Calculated properties

We ran r2SCAN on triclinic ordered InAl₀.₅Ga₀.₅Se₃ (space group P1) (+0.75% uniaxial strain parallel to [001]) and found that its computed smallest direct gap is 1.480 eV.
We ran HSE06 on Zn2TiSe4 (space group I-42m) and found that its computed smallest direct gap is 2.425 eV.